| compound | symmetry | functional | remark | result |
|---|---|---|---|---|
| Ni2Hg15O3 | C2/m | DFT (r2SCAN) | the magnetic order is undecided | net magnetic moment 0.00 μB per atom |
| CsEuInTe3 | Cmcm | DFT (PBE) | - | largest atomic moment 6.81 μB; magnetisation 0.31 T; size of the spin polarisation at Fermi level 83 %; lead of parallel spins over the best other order 0.0 meV per magnetic atom |